First-principles data

When rhombohedral ZnGa₂Te₄ in R3̄m is calculated with HSE06+D3(BJ), the calculated bandgap is 0.62 eV. As measured, ZnGa2Te4 (defect chalcopyrite, I-4) has a band gap of 1.35 eV (298 K, structure uncertain).